DFT results

[RPBE] isolated Ru adatom on Cu(111) with 25% Mn in the top layer (remark: the same calculation in r2SCAN+rVV10 missed its lab check on metal adatoms; the program warned about an electronic state; functionals disagree on its spin; the added element's arrangement is assumed): adatom binding energy relative to the free atom (negative = bound) = -3.325 eV